Calculated properties

hydroxylated monoclinic HfO₂(001), with 7.6 bridging OH per nm², reaction O-H* + O-Si(SiCl3)Cl2* → (O)2Si(SiCl3)Cl* + HCl (later ligand exchange; following O-H* + Si2Cl6 → O-Si(SiCl3)Cl2* + HCl; the grafted Si is bonded to two O and one OH of the surface; SiCl3 = trichlorosilyl), calculated in a cell of 1.06 square nanometers by HSE06-D3(BJ)//r²SCAN+rVV10 => computed thin-slab Eg including surface states prior to reaction 4.78 eV, vacuum-referenced highest occupied level of the unreacted slab -7.55 eV, position of the initial slab's lowest empty electronic state relative to E_vac -2.78 eV, computed band gap of the thin slab after the reaction step (surface states included, any gas-phase product removed) 5.56 eV, position of the slab's highest filled level on the vacuum scale following the reaction and release of any volatile product -7.85 eV, energy of the slab's lowest unoccupied state relative to the vacuum level after reaction and removal of any gas-phase product -2.29 eV
β-trisilicon tetranitride, pair made of a carbon atom occupying a silicon lattice site and a titanium atom occupying a silicon lattice site, charge -3, spin 1/2, about C1 symmetry, nucleus: Ti with 4 N at 1.91 to 2.07 Å, part of the defect and with the most spin by DD-PBE0 on HSE06 geometries (remark: not checked against measurements; the sign means little, as η is near 1) => nuclear quadrupole coupling constant CQ of ⁴⁷Ti 30.6 MHz
surface reaction CH₂OH_ads → CH₂_ads + OH_ads over Ir(100) by harmonic transition-state theory on r²SCAN+rVV10//rev-vdW-DF2 (remark: the same calculation in rev-vdW-DF2 missed its lab check on barriers) => log10(k1/s⁻¹), forward step, T = 200 °C 7.0, log10(k1/s⁻¹), forward step, T = 300 °C 8.0, log10(k1/s⁻¹), forward step, T = 400 °C 8.8, log10 kb (s⁻¹ per site, unit coverages) at 300 °C 1.3
amorphous TeO₂ with one added Mo atom, q = +4, EF = Eg/2 above the VBM, average of the lowest-energy sites of all cells by r2SCAN (remark: not checked against measurements; a learned potential made the glass) => incorporation energy with respect to bulk Mo -0.89 eV, solution energy relative to an isolated Mo atom -6.50 eV
baddeleyite (zirconium oxide), pair made of a germanium atom occupying a zirconium lattice site and a silicon atom occupying a zirconium lattice site, charge -2, atom: Ge with 3 O at 1.89 to 2.32 Å, part of the defect by HSE06 ΔSCF on r²SCAN geometries (remark: such values missed their lab check) => Ge 2p core-level shift with respect to Ge_Zr in the 0 charge state -1.72 eV
single Ta atom on unsupported 1H-phase MoTe₂ monolayer with one substitutional O at an upper-face Te site, transition state for permeation through the layer by r²SCAN+rVV10 (remark: the spin state depends on the k-mesh; the top is a crossing of two electronic states; the path crosses beside the opening) => Hirshfeld spin population of Ta, N↑ − N↓ 1.43 Bohr magnetons, total spin magnetic moment 1 Bohr magnetons
indium zinc oxide (amorphous, 2 In per 1 Zn), O atom (bonded to 2 In and 2 Zn; 3.68 Å from the defect) at an O vacancy (charge +2; the missing O was bonded to 3 In and 1 Zn; nearest metals Zn at 2.0 Å, In at 2.4 Å, In at 2.5 Å, In at 2.6 Å and In at 3.3 Å) by r2SCAN (remark: such values missed their lab check; a learned potential made the glass) => ¹⁷O QCC (C_Q) -1.20 MHz, asymmetry ηQ of the quadrupole coupling tensor 0.38
trigonal silicon dioxide(112̄0) (P3₁21), α-quartz structure, 17.2 Å slab, relaxed in the 1×1 cell, a corrugated cut whose sides interlock by 1.41 Å, with O outermost on both sides, on one of the slab's two faces, for the O atom 1.35 Å below the outermost atom by r2SCAN (remark: may depend on the slab's thickness; the slab may have begun to change phase, so it may depend on the thickness; the clean faces are a reconstruction, which may need heat to form) => vertical shift from the bulk lattice site (positive towards the vacuum) -0.12 Å, lateral displacement relative to the bulk-terminated position 0.72 Å, Bader effective charge Q -1.62 e, closest O-Si contact 1.595 Å
pre-reactive complex of the gas-phase protonolysis reaction MoOF₄ + CH₃CH(CH₃)OH -> MoO(CH₃CH(CH₃)O)F₃ + HF, singlet state by ωB97X-D3(BJ) => Mo-F bond length (bond that breaks during the reaction) 1.85 Å, Mo–F Mayer BO (bond cleaved in the reaction) 0.88, H-O bond length (bond that breaks during the reaction) 0.97 Å, H–O Mayer BO (bond cleaved in the reaction) 0.95, distance between the Mo and O atoms that become bonded in the reaction 2.35 Å, Mayer bond order of the new Mo–O bond made by the reaction 0.25
dissociation of adsorbed Al(CH₃)₃ into adsorbed Al(CH₃)₂ and CH₃ on Al-terminated Al₃Ta(110) with 5.7 preadsorbed I atoms per nm², 1.4 nm² of surface per periodic cell by RPBE//rev-vdW-DF2 (remark: the layer rearranges into a higher form than its reference, and a lower one may exist; it may split as it lands; only an estimate, as no saddle converged; the reactant is unbound in this method, so this means little) => activation energy (Ea) relative to the adsorbed reactant state 0.19 eV
hexagonal 4H-SiC(112̄0), initially bare, with H adsorbed at 18.6 per nm², removal of one surface atom as SiH3(g), simulation cell with a 1.07 nm² cross-section parallel to the surface by r²SCAN+rVV10 (remark: not checked against measurements; a rebuilt layer, which a real surface needn't reach; an upper bound) => energy of removal at the most favourable site found, using surface ligands where any are needed 3.00 eV
zinc(II) selenide, pair made of a lithium atom occupying a zinc lattice site and a lithium atom occupying a zinc lattice site, charge 0, Cs symmetry, local vibrational mode: the 4th highest of 4, mainly a stretch of Se-Li by r2SCAN => harmonic vibrational wavenumber 405 cm-1, harmonic frequency with both of the defect's Li atoms as ⁶Li instead of ⁷Li 435 cm-1
hexagonal ruthenium metal (P6₃/mmc), Ti-Cl pair (Ti on Ru's site and Cl off-centre on a vacant Ru site), cell with 96 lattice sites, actual separation 2.29 Å, nominal site separation 2.71 Å, 4 bridging host atoms, Cl 6-fold coordinated to Ru by RPBE on rescaled r²SCAN geometries (remark: the same calculation in r2SCAN missed its lab check on indium's pairs in Cu and Ag; may include binding to the vacancy beside Cl) => binding energy of the complex (positive if association is favoured) 0.245 eV
the reaction CCHCHCHC* → CHCHCHC* + C* on Pt(111) by r²SCAN+rVV10//rev-vdW-DF2 (remark: not checked against measurements) => reaction energy with each species adsorbed separately 0.42 eV
Si–O bond cleavage in water of the SiON model cluster Si(NH₂)(OH)₂–OSiH₃ by HF with added HCl, microsolvated by 3 additional H2O, c(preassociated etchant) = 1 mol/L, associative path by ωB97M-V/SMD//B3LYP-D4 (remark: this method missed its lab check; the change with temperature is unreliable; probably overstates the barrier, as another protonated group would leave first) => effective activation Gibbs energy at 80 °C (maximum rise above the lowest preceding minimum, reactants included) 34.8 kJ mol⁻¹, log10 of the Eyring rate constant per bond (s⁻¹) at 80 °C and 1 M preassociated etchant 7.7
θ-aluminium oxide, pair made of a hafnium atom occupying an aluminum lattice site and a silicon atom occupying an aluminum lattice site, charge +1, spin 1/2, on the Al site with 4 O at a mean 1.77 Å and the Al site with 6 O at a mean 1.93 Å, about Cs symmetry, nucleus: Al with 6 O at 1.81 to 2.00 Å, 3.05 Å from the atom with the most spin, mean of 2 alike by HSE06 (remark: this charge is never the stable one) => ²⁷Al quadrupolar coupling constant -5.10 MHz, asymmetry of the EFG tensor 0.58, spin-up minus spin-down electron count in the atom's Voronoi cell 0.010 electrons, PAW-sphere s spin population of the atom 0.007 electrons, integrated p spin density inside the atomic PAW sphere 0.003 electrons, Nd↑ − Nd↓ in the atom's PAW sphere 0.001 electrons
hexagonal boron nitride, pair made of an aluminum atom occupying a boron lattice site and an oxygen atom occupying a nitrogen lattice site, at the measured lattice, charge 0, spin 1/2, about Cs symmetry, nucleus: Al with 3 N at 1.78 to 2.26 Å and 1 O at 1.88 Å, part of the defect, 2.34 Å from the atom with the most spin by HSE06 (remark: the isotropic part lacks core polarization) => ²⁷Al isotropic hyperfine coupling constant 511 MHz, ²⁷Al dipolar hyperfine coupling b (A∥ = a_iso + 2b) 30.9 MHz
bilayer of GaSe-type Ga2SSe (S-Ga-Ga-Se from the bottom) sliding from AbbA BccB to AbbA CaaC stacking, stacking notation starts at the bottom, capitals mark anions by r²SCAN+rVV10 (remark: not checked against measurements; the shear stress is rough) => peak interlayer shear stress (out of AbbA BccB stacking) 285 MPa
clean Al(111), C atom (in C5H5; bonded to H and 2 C, and to Al of the surface) of the adsorbed product of the step CoCp2 → Co(C5H5)* + C5H5*, adsorption density 0.91 nm⁻² by r²SCAN ΔSCF on r²SCAN+rVV10 geometries (remark: not checked against measurements; the product may have lower forms) => shift in C 1s core ionisation energy (binding energy plus adsorbate-free surface work function) relative to carbon attached to 4 H in CH₄ gas -2.52 eV, initial-state C 1s binding energy shift (vs. C bound to 4 H in gaseous CH₄, work function of the adsorbate-free surface added) 1.24 eV, final-state (FS) term of the C 1s CLS (ref. C bound to 4 H in CH₄ gas, adsorbate-free surface WF added) -3.76 eV
Si(100)-(2×1), with one H on each dimer atom, etch step (*Si)2(*SiH)Si• + SF6(g) → (*Si)2(*SiH)SiF + SF5(g) (the dangling bond taking F from SF6), 1.18 nm² cell by rev-vdW-DF2//r²SCAN+rVV10 (remark: r2SCAN+rVV10 missed its lab check on barriers; semilocal DFT tends to lower or remove radicals' barriers) => activation energy Ea with respect to the adsorbed reactant state 0.08 eV, TS energy relative to isolated reactants -0.15 eV, backward activation energy Ea,b (adsorbed products as reference) 1.81 eV, overall energy barrier (largest increase from any state to a subsequent one, including desorption) 0.31 eV
indium gallium oxide (amorphous, 1 In per 5 Ga), Ga atom (neighbours O at 1.82, 1.83, 1.90, 2.15 and 2.26 Å; nearest metal Ga at 2.90 Å), sample 7, generated by quenching, no defect introduced by LAK ΔSCF on r²SCAN geometries (remark: not checked against measurements; a learned potential made the glass) => ΔBE(Ga 2p) relative to the Ga mean in the defect-free film 0.28 eV
polar o-Hf₀.₇₅Zr₀.₂₅O₂ with 12.5% of the cations replaced by Ga and 3.12% of the O sites left vacant as compensation, fully relaxed (zero stress), one Hf₂₁Zr₇Ga₄O₆₂ SQS realization, single ferroelectric domain, Voigt axes 1 ∥ long lattice vector and 3 ∥ P counted from fluorite by r2SCAN (remark: not checked against measurements; the polar phase is strongly distorted) => piezoelectric strain coefficient d33 -1.9 pm/V, piezoelectric strain coefficient d31 -4.4 pm/V, piezoelectric strain coefficient d32 -1.8 pm/V, piezoelectric strain coefficient d15 -3.7 pm/V, piezoelectric strain coefficient d24 7.8 pm/V, clamped-film piezoelectric coefficient d33,f along c -3.52 pm/V
reaction Si(SiH₃)₂(OH)-SiH₃ + NH₃ (Si-Si cleavage, aqueous, Si cluster model), explicit solvation by 3 further H2O, 1 mol dm⁻³ etchant, by an associative mechanism by PBE0-D3(BJ)/SMD//B3LYP-D4 (remark: this method missed its lab check; no saddle was found, so a constrained structure stands in for it) => ΔG‡(TS1) vs. separated reactants (Si–N formation, 25 °C) 57.3 kJ mol⁻¹, ΔG_TS2 (Si-Si breaking, T = 25 °C, relative to the free reactants) 117.1 kJ mol⁻¹
amorphous InGaZnO_x (In/Ga/Zn molar ratio 3/1/1), In atom (with a share of the trapped electrons; neighbours O at 2.07, 2.24, 2.25 and 2.36 Å; nearest metal Zn at 2.56 Å; 3.49 Å from the defect) at interstitial H (charge -1; as a hydroxyl; nearest metals Zn at 2.6 Å, In at 2.9 Å, In at 2.9 Å, Ga at 3.0 Å and In at 3.1 Å) by r2SCAN (remark: such values missed their lab check, which had only other elements; a learned potential made the glass; it may ionize in a larger cell; metals trap two of the electrons, and in HSE06 such forms are almost never as stable as charge +1) => ¹¹⁵In quadrupolar coupling constant C_Q -400 MHz, asymmetry ηQ of the quadrupole coupling tensor 0.47